SnGeSe3 (space group P-31m) / HSE06 hybrid DFT / density of states within about 0.4 eV of the Fermi level: 0.289 states/eV per atom
Nb5C2 (space group P-1), neutral Nb vacancy (site 1 of 3), 28-atom cell / r2SCAN meta-GGA / density of states within about 0.4 eV of the Fermi level: 0.641 states/eV per atom
ordered Ta0.5Nb0.5Mo3 (space group P4/mmm), Nb-site W, 1 in 4 / DFT (PBEsol) / density of states within about 0.4 eV of the Fermi level: 0.498 states/eV per atom
Li4Fe3CoO8 (space group C2/m) / r2SCAN+rVV10 / density of states within about 0.4 eV of the Fermi level: 0.203 states/eV per atom / spin polarisation near the Fermi level: -20.96 % / largest spin moment on one atom: 3.850 μB
Sr2PtI (space group P21/m), neutral Sr vacancy (7-fold site), 32-atom cell / HSE03 / density of states within about 0.4 eV of the Fermi level: 0.313 states/eV per atom
In3Al3P5Sb (space group P3m1), Al-site Pb (site 2 of 3), 1 in 12 / HSE06 hybrid DFT / density of states within about 0.4 eV of the Fermi level: 0.069 states/eV per atom
TaMo3S4Te4 (space group Pm), Te-site Sb (site 3 of 4), 1 in 8 / r2SCAN+rVV10 / density of states within about 0.4 eV of the Fermi level: 0.293 states/eV per atom
CoNi4Ag3 (space group Cmmm) / r2SCAN meta-GGA / density of states within about 0.4 eV of the Fermi level: 0.916 states/eV per atom / spin polarisation near the Fermi level: -68.61 % / largest spin moment on one atom: 2.180 μB / orbital moment of the most magnetic element: 0.071 μB
Co3AuSb12 (space group R-3), neutral Co on the Sb site (next to 2 Co), 32-atom cell / DFT (PBEsol) / density of states within about 0.4 eV of the Fermi level: 0.426 states/eV per atom / spin polarisation near the Fermi level: -12.45 % / net spin moment of the cell: 2.01 μB / largest spin moment on one atom: 1.517 μB
CaYSeS (space group R3m), neutral Ca-on-Y antisite, 28-atom cell / DFT (PBEsol) / density of states within about 0.4 eV of the Fermi level: 0.321 states/eV per atom
TaNbW2Se8 (space group P3m1), W-site Mo (site 2 of 2), 1 in 8 / HSE06 hybrid DFT (remark: doubtful: the cells may differ in a second way, such as a distortion that only some of them made, so their differences needn't come from the stated change) / density of states within about 0.4 eV of the Fermi level: 0.291 states/eV per atom
Zr3NiAuCuAl3 (space group P3), neutral B at an interstitial site, 27-atom cell / DFT (PBEsol) / density of states within about 0.4 eV of the Fermi level: 0.537 states/eV per atom
Li2Tl (space group Cmcm) / r2SCAN+rVV10 / density of states within about 0.4 eV of the Fermi level: 0.274 states/eV per atom
tetragonal SrCuO2, Cu-site Au, 1 in 8 / v2-sregTM / density of states within about 0.4 eV of the Fermi level: 0.178 states/eV per atom
A15 Mo3Si (space group Pm-3n) / HSE06 hybrid DFT / density of states within about 0.4 eV of the Fermi level: 0.367 states/eV per atom / shear modulus (Hill average): 149.4 GPa / Young's modulus (Hill average): 380.1 GPa / elastic constant C11: 526.1 GPa / elastic constant C12: 154.3 GPa / elastic constant C44: 128.9 GPa; vs measured: Young's modulus = 294.2 GPa (293 K), C11 = 505 GPa (single crystal, nanoindentation), C44 = 130 GPa (single crystal, nanoindentation)
TiAl2 (space group Cmmm), Ti-site In, 1 in 12 / HSE12s / density of states within about 0.4 eV of the Fermi level: 0.372 states/eV per atom
Mg2Hf2Zr (space group I4/mmm), neutral Mg-site vacancy, 25-atom cell / r2SCAN meta-GGA / density of states within about 0.4 eV of the Fermi level: 0.732 states/eV per atom
TaNi (space group P4/nmm), Mo substituting for Ta, 1 in 16 / OFR2 / density of states within about 0.4 eV of the Fermi level: 0.580 states/eV per atom
Ca2Pd3Bi (space group R-3m), Ca-site Sr, 12.5% Sr / r2SCAN meta-GGA / density of states within about 0.4 eV of the Fermi level: 0.440 states/eV per atom
Nb2NiAl3 (space group P6_3/mmc), neutral Al on the Ni site, 36-atom cell / BEEF-vdW (remark: doubtful: the average over energy may be far from the value at the Fermi level itself, and can even change the other way) / density of states within about 0.4 eV of the Fermi level: 0.429 states/eV per atom
Rh3Zn (space group R-3m), Zn-site Au (site 2 of 2), 1 in 9 / vdW-DF2 / density of states within about 0.4 eV of the Fermi level: 1.199 states/eV per atom
TiPtS4 (space group P-3m1), Ti-site In, 1 in 4 / SCAN / density of states within about 0.4 eV of the Fermi level: 0.204 states/eV per atom
Au5In6Sb4 (space group P1), neutral In on the Au site (site 4 of 5), 30-atom cell / r2SCAN meta-GGA / density of states within about 0.4 eV of the Fermi level: 0.350 states/eV per atom
YScB4 (space group P6/mmm) / DFT-LDA / density of states within about 0.4 eV of the Fermi level: 0.326 states/eV per atom